DFT results

r2SCAN gives an indium-for-nickel substitution in L12 Ni3Fe [Pm-3m] (1 out of 24) a lattice parameter along the a axis of 3.546 Å, a mean distance between the dopant and its 12 nearest neighbours of 2.594 Å and a change in cell volume per atom of 2.730 %.